trirutile Fe₂LiF₆ (space group P4₂/mnm) / HSE06 / calculated minimum direct energy gap 0.90 eV